Simulation summary

MgF2(101) [P4_2/mnm] on top of NbBO4(110) [I4_1/amd]
functional: r2SCAN+rVV10
interface dipole: -1.87 eV

a-Al0.8P0.2O1.7/Si stack
functional: r²SCAN
remark: a learned potential made the glass; this method failed its lab check
insulator density: 2.530 g/cm3
insulator ε_∞: 2.348

bismuth diselenide [C2/m, #12], bismuth monovacancy
functional: r2SCAN+rVV10 with HSE06 band edges
remark: further charges may be stable
(-/3-) level relative to the valence band maximum: 0.69 eV
(-/3-) level's depth below the conduction band minimum: 0.11 eV

KNb3O8 [Cmcm], interstitial O, in the growth that favours it most
functional: r2SCAN with HSE06 band edges
E_f(q = +1, E_F = E_VBM): 0.00 eV

Ba3Ag2 [R-3, #148]
functional: r²SCAN
plasma energy: 1.69 eV
root-mean-square Fermi velocity: 2.15 ×10⁵ m/s
ρ_0λ product: 40.1 ×10⁻¹⁶ Ω m²
lowest Drude plasma frequency: 1.67 eV
highest plasma frequency ω_p in any direction: 1.75 eV
resistivity–mean free path product along the best axis: 37.0 ×10⁻¹⁶ Ω m²

Ba2RhIr3O12 [C2, #5]
functional: r²SCAN
modulus of the Rh atomic spin moment with SO coupling: 0.24 Bohr magnetons
total spin magnetic moment with spin-orbit coupling: 0.40 μB per formula unit

amorphous Si0.82La0.12Al0.06O0.801N0.739
functional: r2SCAN+U with HSE06's shift
remark: a learned potential made the glass
calculated Tauc gap: 4.901 eV
refractive index at 633 nm: 1.840

Cs2Na(CO3)2 [R-3m, #166]
functional: r²SCAN
elastic shear modulus: 7.6 GPa
E: 20.9 GPa
Poisson's ratio: 0.37
K: 22.6 GPa
universal anisotropy factor A_U: 1.8
B/G ratio: 3.43

Y5ScN6 [C2/m], interstitial Sc, in the growth that favours it most
functional: r2SCAN with HSE06 band edges
remark: further charges may be stable
E_f(q = +3, E_F = E_VBM): 0.31 eV
E_f(q = +2, E_F = E_VBM): 1.37 eV

BaFeRhO6 [P312, #149]
functional: r2SCAN+U
square root of the per-axis mean-square displacement (MSD) of Ba at 0 K: 0.039 Å
square root of the per-axis mean-square displacement (MSD) of Fe at 0 K: 0.038 Å
square root of the per-axis mean-square displacement (MSD) of Rh at 0 K: 0.033 Å
square root of the per-axis mean-square displacement (MSD) of O at 0 K: 0.059 Å

K2Ca(CO3)2 [R-3m], at 300 K
functional: r²SCAN
a-axis phonon thermal conductivity κ_ph: 2.5 W m-1 K-1
lattice thermal conductivity κ_l in the b direction: 2.5 W m-1 K-1
c-axis phonon thermal conductivity k_ph: 1.8 W m-1 K-1

manganese disulfide [C2/m, #12]
functional: r2SCAN + SOC
orbital moment μ_L of Mn for b-axis magnetisation: 0.003 Bohr magnetons
μ_orb of Mn (spins ∥ [0.02 0 1]): 0.003 Bohr magnetons